HfZrFe<sub>2</sub>Cu (Cc) was studied in OFR2 (remark: doubtful: it includes the strain energy of another functional's geometry), where its energy of mixing from Zr2Fe2Cu and Hf2Fe2Cu in the C2/c structure equals 1.377 meV/atom.
Within hybrid DFT (HSE06), ordered Hf<sub>0.5</sub>Zr<sub>1.5</sub>Fe<sub>2</sub>Cu (P1) (remark: doubtful: it includes the strain energy of another functional's geometry) is found to have an energy of mixing from Zr2Fe2Cu and Hf2Fe2Cu in the C2/c structure of 0.210 meV/atom.
ordered Hf<sub>1.5</sub>Zr<sub>0.5</sub>Fe<sub>2</sub>Cu (P1) was studied in hybrid DFT (HSE06) (remark: doubtful: it includes the strain energy of another functional's geometry), where its energy of mixing from Zr2Fe2Cu and Hf2Fe2Cu in the C2/c structure equals 0.161 meV/atom.